NaThIr (space group No. 63) by r²SCAN+rVV10 → volume 27.8 Å³/atom
defect chalcopyrite HgAl₂Se₄(100) slab (space group No. 82) by r²SCAN+rVV10 → surface energy 0.59 J/m2
Ba–O in GaN by VASP (PBE+U) → level above the valence edge 0.7840 eV, log10 of the hole capture coefficient -7.29 cm³/s, radiative electron capture coefficient 1.10 10⁻¹³ cm³/s
Ni₂IrGa₂ (space group No. 71) by LDA → volume 12.1 Å³/atom